Computed values

Task: estimate the HSE06 hybrid DFT result for olivine-type LiO4ScSi.
Answer: computed Eg^dir 6.66 eV, ρ 3.20 g/cc and E_hull (compound itself excluded from the hull) -12 meV per atom

Q: What does r2SCAN+U+rVV10 give for rubidium nickel chloride (Pm-3m)?
A: The computed Eg^dir is 2.51 eV.

Task: estimate the HSE06 hybrid DFT result for SnSrTe4Th (I2_12_12_1).
Answer: computed Eg^dir 1.91 eV

Q: What does HSE06 hybrid DFT give for IrLiSnTh (F-43m)?
A: The computed Eg^dir is 1.85 eV.

Q: What does HSE06 hybrid DFT give for Cs2TlSbCl6 (C2/m)?
A: The computed Eg^dir is 2.40 eV.

Task: estimate the HSEsol result for Ag3CsS2 (P6_3/mmc).
Answer: computed Eg^dir 2.60 eV, ρ 4.33 g/cc and E_hull (compound itself excluded from the hull) 20 meV per atom

Task: estimate the HSE06 hybrid DFT result for TlHg2ScF6 (Pmmm).
Answer: computed Eg^dir 3.23 eV

Q: What does DFT (PBE) give for Ba2BrN (R-3m)?
A: The computed Eg^dir is 1.13 eV.

Task: estimate the HSE06 hybrid DFT result for Br6CoCuRb2 (I4/mmm).
Answer: computed Eg^dir 1.68 eV

Q: What does HSE06 hybrid DFT give for wurtzite magnesium sulphide?
A: The computed Eg^dir is 4.53 eV and the ρ is 2.06 g/cc.
In experiments on MgS (Fm-3m), the density is 2.68 g/cm³ (pycnometry).

Task: estimate the HSE06 hybrid DFT result for B2KO6Ta (Pmn2_1).
Answer: computed Eg^dir 5.58 eV

Q: What does r2SCAN meta-GGA give for EuCO3 (Pnma)?
A: The computed Eg^dir is 0.44 eV.

Task: estimate the r2SCAN+rVV10 result for K3Mn2OsH9 (R-3m).
Answer: computed Eg^dir 1.89 eV

Q: What does r2SCAN+rVV10 give for Lu2MgSe4 (P4122)?
A: The computed Eg^dir is 1.86 eV.

Task: estimate the HSE06 hybrid DFT result for Sr3PCl3 (Pm-3m).
Answer: computed Eg^dir 2.44 eV

Task: estimate the HSE06 hybrid DFT result for LuNbPd2Sn2 (I-42d).
Answer: computed Eg^dir 0.91 eV